Q: What does DFT-PBE give for a 2D sheet of Nb3WS4Se4 (remark: doubtful)?
A: The E_vac − EF is 5.48 eV.

Q: What does DFT-PBE give for a 2D sheet of NbSnSe2Te2 (remark: doubtful)?
A: The E_vac − EF is 4.93 eV.

Q: What does DFT (LDA) give for a sheet of TiSnSe4?
A: The E_vac − EF is 5.78 eV.

Q: What does DFT-r2SCAN give for a 2D sheet of LuNbS6 (uniaxially strained in-plane by +3%, normal to a shortest lattice vector)?
A: The E_vac − EF is 6.09 eV.